Computed values

Task: estimate the HSE06 hybrid DFT result for F on O's site next to a vacancy of Zr in ZrSiO4 in I41/amd (in its lowest form at each charge) (remark: not checked against measurements).
Answer: ΔV_rel (q = -3, EF = EV) 10.4 Å^3, relaxation volume for q = -3, EF at the CBM -2.8 Å^3, sensitivity of the defect formation energy to biaxial tensile strain in the (001) plane, charge state -3, electron chemical potential at the VBM -116 meV/%, strain derivative of the defect formation energy for uniaxial stress along [100] (tensile strain positive), charge state -3, EF at the VBM, minimum over defect orientations -64 meV/% and maximum strain derivative of the defect formation energy over orientations, uniaxial tension along [100], charge state -3, Fermi level at the VBM -47 meV/%

Q: What does HSE06-D3(BJ)//r²SCAN+rVV10 give for the etch step (*O)SiF3 + HCl(g) + H2O(g) → *OH + H2O(g) + SiClF3(g) (HCl breaking the last Si-O back bond, with H2O as the proton's relay; once the site has reacted with 2 HF) on (101) surface of α-cristobalite SiO2 with a single-silanol density of 4.9 nm⁻² (periodic slab with a lateral area of 1.63 nm²) (remark: r2SCAN+rVV10 missed its lab check on barriers; a higher saddle may lie on the way; the saddle covers only a later part of the step; the saddle may be that of another motion)?
A: The transition-state energy minus the sum of the isolated reactant energies is 0.03 eV.

Q: What does RPBE give for the Σ9 (221)[1-10] symmetric tilt GB in fcc Al with substitutional Hg (80-site bicrystal, 5.6 Å wide at its narrowest, GBs every 14 Å, one Hg atom per 0.48 nm² of GB, strained along the GB normal at 0 K with lateral lattice constants fixed, ε = 0 at the pristine bicrystal length, positive = tensile)?
A: The stress along the loading direction at 0% strain is -0.7 GPa, the stress along the loading direction at 3% strain is 2.0 GPa, the stress along the loading direction at 6% strain is 3.8 GPa, the stress along the loading direction at 9% strain is 5.1 GPa, the stress along the loading direction at 12% strain is 5.9 GPa and the stress along the loading direction at 13.5% strain is 6.1 GPa.

Task: estimate the r²SCAN-D4//ωB97X-D3(BJ) result for gaseous MnCp(CO)(N2) (name: carbonyl(cyclopentadienyl)(dinitrogen)manganese) (remark: not checked against measurements; a ground state's spin is unsure; this method's vertical and adiabatic electronic energies are in an impossible order, so at least one is poor).
Answer: IP_vert 7.01 eV and adiabatic ionization potential 7.13 eV

Q: What does optB88-vdW//rev-vdW-DF2 give for the reaction Ru(CH3)Cp(CO)2* + O* → Ru(cyclo[CCHCHCHCH])(CH3)(CO)2* + OH* on Ru(0001) precovered with 10.1 O per nm² (simulation cell of 1.59 nm² in the surface plane) (remark: the same calculation in rev-vdW-DF2 missed its lab check on clean surfaces' barriers)?
A: The transition-state energy relative to the separately adsorbed reactants is 1.20 eV.

Q: What does harmonic transition-state theory on optB88-vdW//rev-vdW-DF2 give for the reaction AlH3(N(CH3)3)* → AlH3* + N(CH3)3* on Al-terminated RuAl(100) precovered with 1.9 chd per nm² (1.61 nm² cell, chd: 1,3-cyclohexadiene) (remark: the same calculation in rev-vdW-DF2 missed its lab check on clean surfaces' barriers; only an estimate, as no saddle converged; may be too fast, as any rise to the separated fragments isn't counted)?
A: The log10 kf(200 °C) in s⁻¹ is 4.4, the log10 kf(300 °C) in s⁻¹ is 6.2, the log10 kf(400 °C) in s⁻¹ is 7.4 and the log₁₀ of the reaction probability per gas-surface collision at 300 °C, without blocking by the layer is 0.0.

Task: estimate the r²SCAN on HSE06 geometries result for interstitial H adjacent to a Si dopant on a Hf site (H_{i}–Si_{Hf}) in polar orthorhombic HfO2 in Pca2_1 (charge 0, spin 1/2, about C1 symmetry, nucleus: O with 1 H at 1.00 Å and 3 Hf at 2.16 to 2.26 Å, 2.8 Å from the atom with the most spin) (remark: this charge is never the stable one; the electron may be partly the host's own).
Answer: ¹⁷O NQCC -5.42 MHz and Voronoi spin population of the atom 0.087 electrons

Q: What does HSE06 hybrid DFT give for an O atom (bonded to 2 Si at 1.61 Å with an angle of 146°; 3.5 Å from the defect's centre; 5.0 Å into the amorphous SiO2 from the interface) at an O vacancy (charge 0; 3.4 Å into the amorphous SiO2 from the interface) in a stack of SiO2 on the (110) surface of Si0.75Ge0.25 constrained in plane to the silicon lattice (remark: one small model of the interface)?
A: The O IAO charge (ground state) is -0.93 e.

Q: What does DFT (PBEsol) give for diffusion of the Si self-interstitial along the coincidence interface of Si-terminated NiSi2(111) with Ta-terminated WC-type TaN(0001) (7:12 surface unit cells, twist angle 10.9°, in-plane strain in TaN of -1% and -1%) (remark: the same calculation in r2SCAN missed its lab check; an idealized interface; a path might leave an antisite behind; the defect's lowest form includes an antisite, and might come apart)?
A: The excess migration barrier over bulk for the easiest direction is 0.85 eV and the migration barrier in the easiest direction minus the bulk's, plus the segregation energy is -2.28 eV.

Q: What does DD-RSH-CAM give for a Ta dopant on a Ga site (Ta_{Ga}) in ordered Ga0.75Al0.25P in P-43m (ordered alloy) (remark: a charge may not be stable)?
A: The lowest stable defect charge state is -1 e.

Q: What does r2SCAN meta-GGA give for an O atom (bonded to 2 Ga and 1 Zn; 2.84 Å from the defect) at an O vacancy holding one H (charge +1; as H on metal; the missing O was bonded to 1 In, 1 Ga and 1 Zn; nearest metals Ga at 1.9 Å, Zn at 1.9 Å, In at 2.2 Å, Ga at 3.5 Å and Ga at 3.5 Å) in non-crystalline InGaZnO4 formed by cooling at 3 kelvin per picosecond (remark: not checked against measurements; a learned potential made the glass; without the cell's charged background, about 0.2 eV higher per unit of positive charge; with the core hole its sign may differ)?
A: The initial-state ΔBE(O 1s) vs. the O mean in the defect-free film is 0.28 eV and the change in the atom's initial-state O 1s binding energy on introducing the defect is 0.18 eV.

Task: estimate the harmonic transition-state theory on rev-vdW-DF2 result for SiH3N(CH3)2* → N(CH3)2* + SiH3* over CoSi(100) terminated by Co and Si, cyclopentadienyl precoverage 1.9 nm⁻² (simulation cell of 1.56 nm² in the surface plane) (remark: this method missed its lab check on clean surfaces' barriers; it may split as it lands; may be too fast, as any rise to the separated fragments isn't counted).
Answer: log10 kf(200 °C) in s⁻¹ 1.7, log10 kf(300 °C) in s⁻¹ 3.7 and log10 kf(400 °C) in s⁻¹ 5.1

Q: What does HSE06 on r²SCAN geometries give for an O atom (bonded to 3 In and 1 Zn; 3.37 Å from the defect) at interstitial H (charge -1; as H on metal; nearest metals Zn at 1.7 Å, Ga at 1.8 Å, In at 2.6 Å, Ga at 3.0 Å and Zn at 3.0 Å) in non-crystalline In–Ga–Zn oxide with [In]:[Ga]:[Zn] = 2:1:3 (remark: such values missed their lab check; a learned potential made the glass; usually not the lowest form at this charge; the sign means little, as η is near 1)?
A: The C_Q (e²qQ/h) of ¹⁷O is -2.18 MHz.

Task: estimate the PBEsol on r²SCAN geometries result for a Sb dopant on a Nb site (Sb_{Nb}) in NbSi2 in P6_222 (remark: not checked against measurements).
Answer: dissolution energy of Sb with elemental bulk Sb and Nb as reference states 5.58 eV

Q: What does harmonic transition-state theory on rev-vdW-DF2 give for the reaction HI* → H* + I* on Ir(111) precovered with 1.9 (Cp) per nm² (1.61 nm² cell) (remark: this method missed its lab check on clean surfaces' barriers; the layer rearranges into a lower form than its reference; the layer has a lower arrangement that the search missed; counts from the reactant's rearranged layer; the top may be too high, as its layer is in a higher form than the reactant's; the saddle is mainly another motion than the bond's breaking)?
A: The log10 kf(200 °C) in s⁻¹ is 10.6, the log10 kf(300 °C) in s⁻¹ is 10.9 and the log10 kf(400 °C) in s⁻¹ is 11.1.

Task: estimate the r2SCAN meta-GGA result for the V_C–F complex in TiC in Fm-3m (F adjacent to 6 Ti).
Answer: Bader charge on F -0.87 e and Bader atomic volume of fluorine 10.0 Å^3

Task: estimate the PBEsol on HSE06 geometries result for an Os dopant on a Si site (Os_{Si}) in beta-Si3N4 (net charge -1, electron spin 1/2, roughly Cs local symmetry).
Answer: spin population summed over all N atoms 0.32 electrons, spin population summed over all Os atoms 0.59 electrons and spin population summed over all Si atoms 0.09 electrons

Task: estimate the HSE06 hybrid DFT result for a Sc dopant on a Zr site adjacent to a Sc dopant on a Zr site (Sc_{Zr}–Sc_{Zr}) in monoclinic ZrO2 in P2_1/c (lowest-energy structure taken separately for each charge) (remark: the pair may not be bound; not checked against measurements).
Answer: ΔV_rel (q = -2, EF = EV) 0.0 Å^3, relaxation volume for q = -2, EF at the CBM 1.1 Å^3, sensitivity of the defect formation energy to biaxial tensile strain in the (001) plane, charge state -2, electron chemical potential at the VBM -82 meV/% and strain derivative of the defect formation energy under uniaxial tension along [100], charge state -2, Fermi level at the VBM -74 meV/%

Task: estimate the ωB97M(2) with measured sublimation enthalpies result for the formation of Pt(s), 2 CH2CCH2(g) and 2 H2O(g) from Pt(CH2CHCH2)2(g) and H2O2(g) (remark: the same calculation in ωB97M-V missed its lab check).
Answer: reaction enthalpy at 298 K -1.79 eV

Q: What does r²SCAN on HSE06 geometries give for a F dopant on an O site adjacent to a C dopant on an O site (F_{O}–C_{O}) in bixbyite In2O3 in Ia-3 (charge 0, spin 1/2, about C1 symmetry, nucleus: In with 1 C at 2.11 Å and 4 O at 2.14 to 2.28 Å, 2.11 Å from the atom with the most spin) (remark: this charge is never the stable one)?
A: The CQ(¹¹⁵In) is -434 MHz and the Voronoi spin population of the atom is 0.005 electrons.

Q: What does HSE06 hybrid DFT give for a Na dopant on a Zn site adjacent to a Cu dopant on a Zn site (Na_{Zn}–Cu_{Zn}) in ZnO (charge -1, spin 1/2, about Cs symmetry, nucleus: O with 3 Zn at 1.95 to 1.97 Å and 1 Cu at 2.00 Å, 2.0 Å from the atom with the most spin, mean of 2 alike)?
A: The p-orbital spin population in the atom's PAW sphere is 0.034 electrons.

Task: estimate the r2SCAN meta-GGA result for an O vacancy with added N near the interface of orthorhombic Hf0.5Zr0.5O2(100) on amorphous Al2O3 (depth in a-Al2O3 = 0.7 Å, relative to interface 1) (remark: one site in one model; the glass itself may hold the carrier; the passivant doesn't stay bonded at the defect; the same calculation in HSE06 missed its lab check).
Answer: trap energy above the o-Hf0.5Zr0.5O2 valence band maximum, +5/+4 transition 0.65 eV and trap energy above the o-Hf0.5Zr0.5O2 valence band maximum, +5/+3 transition 0.62 eV

Q: What does RPBE give for Si_Ti at the coincidence-site interface between C54 TiSi2(001) and wz-AlN(000-1) terminated by N (one antisite atom per 0.79 nm², matched at 4:9 surface cells, rotated by 0.1°, AlN strained by 2.5% and 1.9%, with a the shortest axis and c the longest) (remark: the same calculation in r2SCAN missed its lab check; an idealized interface, with no sites tried inside the AlN; the fracture surfaces are metastable; may depend strongly on the coverage; the conductor would break within itself first; includes a transfer of charge that parted faces wouldn't have)?
A: The Rice–Wang ΔW_sep per antisite atom, antisite on the AlN fracture surface (negative = embrittling) is -3.83 eV.

Task: estimate the HSE06 hybrid DFT result for a substitutional Pt atom adjacent to a substitutional Bi atom (Pt_{Si}–Bi_{Si}) in Si (charge 0, spin 1/2, about Cs symmetry, nucleus: Pt with 3 Si at 2.31 to 2.33 Å and 1 Bi at 2.65 Å, part of the defect and with the most spin) (remark: the ground state is unsure).
Answer: Voronoi spin population of the atom 0.260 electrons, l = 0 projected spin population in the atom's PAW sphere 0.019 electrons, p-orbital spin population in the atom's PAW sphere 0.011 electrons and d contribution to the site's PAW-sphere spin magnetisation 0.138 electrons